DFT results

DFT (PBEsol) predicts that TaNbCu2Si4 (P4mm) has an elastic constant C33 of 274.1 GPa, an elastic constant C44 of 128.1 GPa, a Poisson's ratio (Hill average) of 0.242, a longitudinal speed of sound in a polycrystal of 6.542 km/s, a transverse speed of sound in a polycrystal of 3.818 km/s and an elastic Debye temperature of 526.4 K. HSE06 hybrid DFT predicts that LuTaAs2 (lutetium tantalum arsenide) (P63/mmc) has an elastic constant C33 of 210.3 GPa, an elastic constant C44 of 97.98 GPa, a Poisson's ratio (Hill average) of 0.254, a longitudinal speed of sound in a polycrystal of 4.613 km/s, a transverse speed of sound in a polycrystal of 2.650 km/s and an elastic Debye temperature of 323.9 K.